| Crystal | Case | Theory | Phonon frequency below which 50% of the heat is carried [cm-1] | Phonon frequency below which 90% of the heat is carried [cm-1] |
|---|---|---|---|---|
| monoclinic CrCl3 | 300 K | r²SCAN+U+rVV10 | 64 | 156 |